{"formula": "AgV2S4", "sg": "C2/m", "xc": "DFT-r2SCAN", "elastic constant C46 [GPa]": -12.3}
{"formula": "MnSi₂Zr₂", "sg": "C2/m", "xc": "DFT-r2SCAN", "shear elastic modulus [GPa]": 94.5, "modulus of elasticity [GPa]": 230, "negative ratio of transverse to axial strain": 0.22, "theoretical density [g cm⁻³]": 5.80, "bulk modulus B [GPa]": 134, "universal elastic anisotropy index": 0.22}
{"formula": "Cl₆FMnNa₄", "sg": "I4̄m2", "xc": "r2SCAN+U+rVV10", "cell volume per atom [Å3/atom]": 24}
{"formula": "InIrLa₄", "sg": "C2/c", "xc": "DFT-r2SCAN", "calculated E_g [eV]": 0.0}
{"formula": "YZr₂", "sg": "Cmcm", "xc": "DFT-r2SCAN", "plasma energy [eV]": 2.59, "root-mean-square Fermi velocity [×10⁵ m/s]": 2.77, "ρ_0 × λ [×10⁻¹⁶ Ω m²]": 23.0, "lowest free-carrier plasma energy [eV]": 1.54, "ω_p,max [eV]": 3.24, "resistivity–mean free path product along the best axis [×10⁻¹⁶ Ω m²]": 15.4}
{"formula": "K2BiPuS4", "sg": "P2/m", "xc": "r2SCAN+rVV10 shifted to the HSE06 gap", "refractive index in the long-wavelength limit": 2.33, "optical permittivity ε_opt": 5.41, "n at 589 nm": 2.44, "static electronic birefringence": 0.206, "birefringence (λ = 589 nm)": 0.261, "direct absorption onset at α = 1 μm⁻¹ [eV]": 2.77}
{"formula": "GeRh₂Y", "sg": "P6₃/mmc", "xc": "DFT-r2SCAN", "ratio of absorption cross-section to particle volume for a small sphere suspended in water at wavelengths of 400 to 700 nm [μm²/μm³]": 18, "ratio of absorption cross-section to particle volume for a small sphere suspended in water at wavelengths of 700 to 1350 nm [μm²/μm³]": 3.5}
{"formula": "BaMn(SO4)2", "sg": "C2/m", "xc": "r2SCAN+U", "nearest-neighbour S–O distance [Å]": 1.46, "nearest-neighbour Mn–O distance [Å]": 2.11, "nearest-neighbour Ba–O distance [Å]": 2.74}
{"formula": "Bi₂SbSn₄", "sg": "R3̄m", "xc": "r2SCAN+rVV10", "density of states at the Fermi level [per eV per atom]": 0.37}
{"formula": "BaGaGePt₂", "sg": "P4/nmm", "xc": "DFT-r2SCAN", "bulk resistivity times mean free path along the axis where the product is largest [×10⁻¹⁶ Ω m²]": 30.0}
{"formula": "BaLa₃S₄", "sg": "P6₃/mmc", "xc": "r2SCAN+rVV10", "real part of the relative permittivity at 633 nm": -0.89, "imaginary permittivity ε″ at 633 nm": 1.5}
{"formula": "Br₇Na", "sg": "P1̄", "xc": "DFT-HSE06", "calculated E_g [eV]": 2.5}